At the vdW-DF-cx level, H<sub>6</sub>NaRuY (F-43m, #216) (-1.6% biaxial strain parallel to (111)) shows a strain energy of 2.309 meV per atom and a mean in-plane normal stress in the tension-positive convention of -2.549 GPa.
According to SevenNet-l3i5 (machine-learned potential), AgMgO<sub>6</sub>Se<sub>2</sub> (C2/m, #12) (+1.2% [100] uniaxial strain) has a strain energy of 0.202 meV per atom and a σ<sub>uniaxial</sub> (tensile > 0) of 0.337 GPa.